Simulation summary

- 4H-stannic sulfide: r2SCAN+rVV10 mean Bader effective charge Q_B of Sn 1.69 e, mean Bader effective charge Q_B of S -0.84 e
- ScBaLiBr6 [P-31c, No. 163]: r2SCAN+rVV10 mean Bader effective charge Q_B of Li 0.91 e, mean Bader effective charge Q_B of Ba 1.60 e, mean Bader effective charge Q_B of Sc 1.94 e, mean Bader effective charge Q_B of Br -0.74 e
- Co2Ca4SrN4 [P4/ncc, No. 130]: r2SCAN mean Bader effective charge Q_B of Sr 1.43 e, mean Bader effective charge Q_B of Ca 1.42 e, mean Bader effective charge Q_B of Co 0.02 e, mean Bader effective charge Q_B of N -1.79 e
- PuLa3O8 [Cmcm, No. 63]: r2SCAN+U mean Bader effective charge Q_B of La 2.19 e, mean Bader effective charge Q_B of Pu 2.73 e, mean Bader effective charge Q_B of O -1.16 e